PBEsol predicts that TaPbS2 (P6_3/mmc, no. 194) has a formation energy per atom of -0.9 eV atom⁻¹.
MACE-MPA-0 (machine-learned potential) gives Al4MgZnS8 (F-43m, no. 216) a longitudinal wave velocity of the polycrystalline aggregate of 7.089 km/s, an isotropic aggregate VS of 3.751 km/s and an elastic-constant Debye temperature TD of 469.9 K.